tetragonal AsCd4ISe2 [I-42m, #121], neutral vacant I site, 32-atom supercell by r²SCAN (remark: doubtful) → total magnetization of the cell 0.111 Bohr magnetons, largest on-site spin moment 0.004 Bohr magnetons
hexagonal As2CoHfY [P6_3mc, #186], neutral As on the Co site, 30-atom supercell by vdW-DF2 (remark: doubtful: the moment doesn't fit the electron count, so bands are partly filled on this k-mesh) → total magnetization of the cell 0.962 Bohr magnetons, largest on-site spin moment 0.423 Bohr magnetons
3R-CuGaO2, substitutional Zr on the Cu site, x_Zr = 14.3% by M06 → total magnetization of the cell 1 Bohr magnetons
tetragonal GeO8Zr3 [I-42m, #121], neutral Li interstitial, 24-atom supercell by r2SCAN-L → total magnetization of the cell 1 Bohr magnetons, largest on-site spin moment 0.267 Bohr magnetons
rhombohedral ordered Mg0.5Cd0.5S0.75Se0.25 [R3m, #160], substitutional Au on the Cd site (next to 1 S and 3 Se), 1 out of 8 by r2SCAN+rVV10 (remark: doubtful: the moment doesn't fit the electron count, so bands are partly filled on this k-mesh) → total magnetization of the cell 0.778 Bohr magnetons, largest on-site spin moment 0.173 Bohr magnetons
Ga2SeTe2 [Cc], P substituting for Se, 1 in 6 by LDA → total magnetization of the cell 0.999 Bohr magnetons, largest on-site spin moment 0.743 Bohr magnetons
Fr2KFeF6 [Fm-3m], Ca substituting for K, 1 in 4 by GGA-PBEsol → total magnetization of the cell 19 Bohr magnetons, largest on-site spin moment 4.107 Bohr magnetons
tetragonal O4VY [I4_1/amd, #141], substitutional Ca on the vanadium site, 1 out of 6 by r²SCAN → total magnetization of the cell 3 Bohr magnetons, largest on-site spin moment 0.660 Bohr magnetons